| compound | space group | theory | intraband plasma frequency [eV] | RMS Fermi velocity [×10⁵ m/s] | product of electrical resistivity ρ and carrier mean free path λ [×10⁻¹⁶ Ω m²] | smallest intraband plasma frequency [eV] | maximum Drude plasma frequency [eV] | electrical resistivity times electron mean free path (ρ·λ) for transport along the best axis [×10⁻¹⁶ Ω m²] |
|---|---|---|---|---|---|---|---|---|
| Sr6CrRu2O12 | C2/m | r²SCAN+U | 1.05 | 1.25 | 62.9 | 0.46 | 1.44 | 38.3 |